First-principles data

transition-state theory on CCSD(T)//PBE0-D3(BJ) predicts that the gas-phase reaction Ti(NHEt)(NMe2)3 → TiH(NMe2)3 + HN=CHMe (remark: not checked against measurements; the saddle lies below the separated products) has a log10 of the high-pressure rate constant in s⁻¹ (200 °C) of -7.2, a log10 of the high-pressure rate constant in s⁻¹ (300 °C) of -3.7 and a log10 of the high-pressure rate constant in s⁻¹ (400 °C) of -1.2.
transition-state theory on ωB97M(2)//ωB97M-V gives the gas-phase reaction PbEt4 → PbHEt3 + C2H4 (remark: not checked against measurements) a log10 of the high-pressure rate constant in s⁻¹ (200 °C) of -20.0, a log10 of the high-pressure rate constant in s⁻¹ (300 °C) of -14.2 and a log10 of the high-pressure rate constant in s⁻¹ (400 °C) of -10.2.
transition-state theory on PBE0-D3(BJ) gives the gas-phase reaction ZnH(OEt) → ZnH(OH) + C2H4 (remark: not checked against measurements) a log10 of the high-pressure rate constant in s⁻¹ (200 °C) of -14.2, a log10 of the high-pressure rate constant in s⁻¹ (300 °C) of -9.3 and a log10 of the high-pressure rate constant in s⁻¹ (400 °C) of -5.8.
transition-state theory on ωB97M(2)//PBE0-D3(BJ) gives the gas-phase reaction BiH2(OEt) → BiH2(OH) + C2H4 (remark: not checked against measurements) a log10 of the high-pressure rate constant in s⁻¹ (200 °C) of -14.7, a log10 of the high-pressure rate constant in s⁻¹ (300 °C) of -9.7 and a log10 of the high-pressure rate constant in s⁻¹ (400 °C) of -6.2.
transition-state theory on PBE0-D3(BJ) predicts that the gas-phase reaction TaCl4(OMe) → TaHCl4 + HCHO (remark: not checked against measurements; the saddle lies below the separated products) has a log10 of the high-pressure rate constant in s⁻¹ (200 °C) of -12.0, a log10 of the high-pressure rate constant in s⁻¹ (300 °C) of -7.5 and a log10 of the high-pressure rate constant in s⁻¹ (400 °C) of -4.4.
transition-state theory on ωB97M-V//PBE0-D3(BJ) predicts that the gas-phase reaction InMe2(NHtBu) → InMe2(NH2) + Me2C=CH2 (remark: not checked against measurements) has a log10 of the high-pressure rate constant in s⁻¹ (200 °C) of -16.5, a log10 of the high-pressure rate constant in s⁻¹ (300 °C) of -11.3 and a log10 of the high-pressure rate constant in s⁻¹ (400 °C) of -7.6.
transition-state theory on PBE0-D3(BJ) predicts that the gas-phase reaction B(NEt2)3 → BH(NEt2)2 + EtN=CHMe (remark: not checked against measurements) has a log10 of the high-pressure rate constant in s⁻¹ (200 °C) of -16.2, a log10 of the high-pressure rate constant in s⁻¹ (300 °C) of -10.8 and a log10 of the high-pressure rate constant in s⁻¹ (400 °C) of -7.0.
transition-state theory on ωB97M-V//PBE0-D3(BJ) predicts that the gas-phase reaction TeH(OEt) → TeH2 + MeCHO (remark: not checked against measurements) has a log10 of the high-pressure rate constant in s⁻¹ (200 °C) of -15.1, a log10 of the high-pressure rate constant in s⁻¹ (300 °C) of -10.1 and a log10 of the high-pressure rate constant in s⁻¹ (400 °C) of -6.6.
transition-state theory on ωB97M(2)//PBE0-D3(BJ) gives the gas-phase reaction Ti(C5Me5)(OiPr)3 → Ti(C5Me5)H(OiPr)2 + Me2CO (remark: not checked against measurements) a log10 of the high-pressure rate constant in s⁻¹ (200 °C) of -11.1, a log10 of the high-pressure rate constant in s⁻¹ (300 °C) of -6.8 and a log10 of the high-pressure rate constant in s⁻¹ (400 °C) of -3.8.
transition-state theory on PBE0-D3(BJ) gives the gas-phase reaction La(OtBu)3 → La(OH)(OtBu)2 + Me2C=CH2 (remark: not checked against measurements) a log10 of the high-pressure rate constant in s⁻¹ (200 °C) of -16.2, a log10 of the high-pressure rate constant in s⁻¹ (300 °C) of -10.9 and a log10 of the high-pressure rate constant in s⁻¹ (400 °C) of -7.3.
transition-state theory on ωB97M-V//PBE0-D3(BJ) gives the gas-phase reaction Ti(nPr)(OMe)3 → TiH(OMe)3 + propene (remark: not checked against measurements) a log10 of the high-pressure rate constant in s⁻¹ (200 °C) of -3.8, a log10 of the high-pressure rate constant in s⁻¹ (300 °C) of -0.9 and a log10 of the high-pressure rate constant in s⁻¹ (400 °C) of 1.2.
transition-state theory on PBE0-D3(BJ) predicts that the gas-phase reaction TeH(SMe) → Te + MeSH (remark: not checked against measurements; the saddle lies below the separated products; spin-orbit coupling is treated only roughly; the products need a change of spin) has a log10 of the high-pressure rate constant in s⁻¹ (200 °C) of -0.3, a log10 of the high-pressure rate constant in s⁻¹ (300 °C) of 2.1 and a log10 of the high-pressure rate constant in s⁻¹ (400 °C) of 3.7.
transition-state theory on ωB97M(2)//PBE0-D3(BJ) predicts that the gas-phase reaction SbH2(NHtBu) → SbH2(NH2) + Me2C=CH2 (remark: not checked against measurements) has a log10 of the high-pressure rate constant in s⁻¹ (200 °C) of -17.6, a log10 of the high-pressure rate constant in s⁻¹ (300 °C) of -12.2 and a log10 of the high-pressure rate constant in s⁻¹ (400 °C) of -8.4.
transition-state theory on CCSD(T)//PBE0-D3(BJ) predicts that the gas-phase reaction BMe2(NEt2) → BMe2(NHEt) + C2H4 (remark: not checked against measurements) has a log10 of the high-pressure rate constant in s⁻¹ (200 °C) of -25.2, a log10 of the high-pressure rate constant in s⁻¹ (300 °C) of -18.4 and a log10 of the high-pressure rate constant in s⁻¹ (400 °C) of -13.6.
transition-state theory on r2SCAN-D4//PBE0-D3(BJ) gives the gas-phase reaction SiH2(NHtBu)2 → SiH2(NH2)(NHtBu) + Me2C=CH2 (remark: not checked against measurements) a log10 of the high-pressure rate constant in s⁻¹ (200 °C) of -19.1, a log10 of the high-pressure rate constant in s⁻¹ (300 °C) of -13.5 and a log10 of the high-pressure rate constant in s⁻¹ (400 °C) of -9.5.
transition-state theory on CCSD(T)//PBE0-D3(BJ) gives the gas-phase reaction Ta(nBu)Cl4 → TaHCl4 + C4H8 (C4H8: 1-butene) (remark: not checked against measurements; the saddle lies below the separated products) a log10 of the high-pressure rate constant in s⁻¹ (200 °C) of 2.9, a log10 of the high-pressure rate constant in s⁻¹ (300 °C) of 4.7 and a log10 of the high-pressure rate constant in s⁻¹ (400 °C) of 5.9.